Simulation summary

Compound & Symmetry & Case & Theory & Remark & Result \\
\hline
CaTiO$_{3}$ (perovskite, 8 f.u. cell, 1 Ba in place of Ca, 1 Hf in place of Ti) & - & one quasi-random cell, stress-free, space group P1, pseudocubic axes a ≤ b ≤ c & PBEsol & not checked against measurements & lattice parameter along the a axis 3.839 Å; lattice constant b 3.883 Å; length of lattice vector c 3.887 Å; V/Z 57.96 Å³ \\
rocksalt CaO with 2 Ca replaced by Sr in a supercell of 16 formula units & - & one quasi-random cell, stress-free, space group Fmmm, pseudocubic axes a ≤ b ≤ c & PBEsol & not checked against measurements & lattice parameter along the a axis 4.814 Å; lattice constant b 4.814 Å; length of lattice vector c 4.814 Å; V/Z 27.88 Å³; maximum deviation from 90° of the angles between lattice vectors 0.1 deg \\
polar orthorhombic (Pca21) Hf0.5Zr0.5O2 with Al on 3.12% of the cation sites, Gd on 3.12% of the cation sites and compensating vacancies on 1.56% of the O sites & - & stress-free, one quasi-random Hf15Zr15AlGdO63 cell & r²SCAN & not checked against measurements & cell parameter a 5.276 Å; b 5.063 Å; unit-cell dimension along the c axis 5.097 Å \\
layered hexagonal (held flat) AlN with Mg on 8.33% of the cation sites and Zr on 8.33% of the cation sites & - & clamped to the wurtzite phase's (0001) plane at 0% biaxial strain, one quasi-random Al40Mg4Zr4N48 cell & r²SCAN & not checked against measurements & cell parameter a 3.178 Å; unit-cell dimension along the c axis 4.508 Å \\
SrZrO$_{3}$ (perovskite, 8 f.u. cell, 1 Si in place of Zr) & - & stress-free, space group R-3, pseudocubic axes a ≤ b ≤ c & PBEsol & not checked against measurements & lattice parameter along the a axis 4.038 Å; lattice constant b 4.038 Å; length of lattice vector c 4.038 Å; V/Z 65.83 Å³; average cation–anion–cation bond angle between linked octahedra 160.0 deg \\
rock salt AlN with Ca on 16.7% of the cation sites and Sn on 16.7% of the cation sites & - & stress-free, one quasi-random Al32Ca8Sn8N48 cell & PBEsol & not checked against measurements & cell parameter a 4.310 Å \\
rock salt GaN with Ca on 16.7% of the cation sites and Nb on 8.33% of the cation sites & - & stress-free, one quasi-random Ga36Ca8Nb4N48 cell & r2SCAN+rVV10 & not checked against measurements & cell parameter a 4.440 Å \\
AlN in the flat-layer P6_3/mmc-type hexagonal structure (planarity imposed), with Mg on 8.33% and Ti on 8.33% of cation sites & - & clamped to the wurtzite phase's (0001) plane at -1% biaxial strain, one quasi-random Al40Mg4Ti4N48 cell & LDA & not checked against measurements & cell parameter a 3.100 Å; unit-cell dimension along the c axis 4.400 Å \\
Ca/Si co-doped rocksalt Al$_{0.75}$Sc$_{0.25}$N with 2.08% Ca and 2.08% Si on the cation sites & - & stress-free, one quasi-random Al34Sc12SiCaN48 cell & LDA & not checked against measurements & cell parameter a 4.151 Å \\
zinc blende ZnO with Na on 4.17% of the cation sites and Ga on 4.17% of the cation sites & - & stress-free, one quasi-random Zn44Na2Ga2O48 cell & r2SCAN+rVV10 & not checked against measurements & cell parameter a 4.553 Å \\
LiRh$_{3}$ & Imm2, #44 & - & RPBE & - & unit-cell edge length a 2.6949 Å; lattice constant b 8.7137 Å; length of lattice vector c 4.7216 Å \\
(Zn, H) co-doped rutile TiO$_{2}$ (1 Ti-site Zn and 2 interstitial H in 16 f.u.) & - & lowest arrangement found, stress-free, space group P-1, the ideal rutile cell's axes a ≤ b & LDA & not checked against measurements; the rutile cell can't hold a distortion that may lower it & lattice parameter along the a axis 4.491 Å; lattice constant b 4.651 Å; length of lattice vector c 2.924 Å; V/Z 30.54 Å³; maximum deviation from 90° of the angles between lattice vectors 0.6 deg \\
rock-salt Zn$_{0.67}$Mg$_{0.33}$O with 4.17% Sc substitution and 2.08% compensating cation vacancies (both per cation site) & - & stress-free, one quasi-random Zn29Mg16Sc2O48 cell & LDA & not checked against measurements & cell parameter a 4.203 Å \\
rock salt Al0.67Sc0.33N with C on 4.17% of the anion sites and O on 4.17% of the anion sites & - & stress-free, one quasi-random Al32Sc16C2N44O2 cell & r2SCAN+rVV10 & not checked against measurements & cell parameter a 4.222 Å \\
La-doped layered hexagonal ZnO with charge-compensating cation vacancies (La on 12.5%, vacancies on 6.25% of cation sites), layers held flat & - & stress-free, one quasi-random Zn39La6O48 cell & r²SCAN & not checked against measurements & cell parameter a 3.458 Å; unit-cell dimension along the c axis 4.680 Å \\
perovskite SrZrO$_{3}$ with 1 Mg_Zr and 2 Nb_Zr substitutions in 8 formula units & - & lowest arrangement found, stress-free, space group P-1, pseudocubic axes a ≤ b ≤ c & LDA & not checked against measurements & lattice parameter along the a axis 4.012 Å; lattice constant b 4.013 Å; length of lattice vector c 4.022 Å; V/Z 64.76 Å³; average cation–anion–cation bond angle between linked octahedra 156.7 deg; maximum deviation from 90° of the angles between lattice vectors 0.3 deg \\